{"formula": "tetragonal RhIr3Si2(001) slab", "sg": "P-4m2, tetragonal", "xc": "r2SCAN", "specific surface energy [J/m2]": 2.24}
{"formula": "monoclinic Ca2PbBiMn5AlO16(100) slab", "sg": "Pm, monoclinic", "xc": "r2SCAN+U+rVV10", "specific surface energy [J/m2]": 0.34}
{"formula": "cubic RhSbSe(201) slab", "sg": "P2_13, cubic", "xc": "r2SCAN+rVV10", "specific surface energy [J/m2]": 1.49}
{"formula": "tetragonal FeAs", "sg": "P4/nmm, tetragonal", "xc": "r2SCAN", "density [g/cm^3]": 5.16, "cohesive energy per atom [eV atom⁻¹]": 3.67, "N(E_F) [per eV per atom]": 0.415, "lab value": "FeAs (Pnma): density = 7.83 g/cm³ (298 K)"}
{"formula": "VW11Pb", "sg": "I4/mmm", "xc": "r2SCAN", "density [g/cm^3]": 17.41, "energy above the convex hull of competing phases [meV per atom]": 105, "cohesive energy per atom [eV atom⁻¹]": 7.25, "N(E_F) [per eV per atom]": 0.41}
{"formula": "rhombohedral K3MoO5", "sg": "R-3m, rhombohedral", "xc": "r2SCAN", "total magnetic moment per atom [Bohr magnetons per atom]": 0.00}
{"formula": "monoclinic Sn2Se3", "sg": "C2/m, monoclinic", "xc": "r2SCAN+rVV10", "ΔH_f [eV atom⁻¹]": -0.41}
{"formula": "orthorhombic Mg19OsS20", "sg": "Pmmm, orthorhombic", "xc": "r2SCAN+rVV10", "computed band gap [eV]": 1.03}
{"formula": "cubic ErPdCu4", "sg": "F-43m, cubic", "xc": "r2SCAN", "density [g/cm^3]": 10.36, "energy above the convex hull of competing phases [meV per atom]": -23, "N(E_F) [per eV per atom]": 0.62}
{"formula": "hexagonal Ac3MnSi5", "sg": "P-62m, hexagonal", "xc": "r2SCAN", "density [g/cm^3]": 6.79, "energy above the convex hull of competing phases [meV per atom]": 10, "cohesive energy per atom [eV atom⁻¹]": 4.74, "N(E_F) [per eV per atom]": 0.41}
{"formula": "Sc4Sb3Te", "sg": "Cmmm", "xc": "r2SCAN+rVV10", "total magnetic moment per atom [Bohr magnetons per atom]": 0.00}
{"formula": "monoclinic LiSr2Zn2GaN4", "sg": "Cm, monoclinic", "xc": "HSE06", "computed band gap [eV]": 2.15}
{"formula": "cubic Eu6Cu22Cd", "sg": "Fm-3m, cubic", "xc": "r2SCAN", "bulk modulus B_0 [GPa]": 75}
{"formula": "monoclinic Hf15NbGe16", "sg": "Cm, monoclinic", "xc": "r2SCAN", "G [GPa]": 72, "elastic modulus [GPa]": 184}
{"formula": "monoclinic BiGa(BO3)2", "sg": "C2, monoclinic", "xc": "DD-RSH-CAM with spin-orbit coupling", "computed band gap [eV]": 6.71}
{"formula": "triclinic GdGa18B5N24", "sg": "P1, triclinic", "xc": "r2SCAN", "atomic volume [Å^3/atom]": 10.7}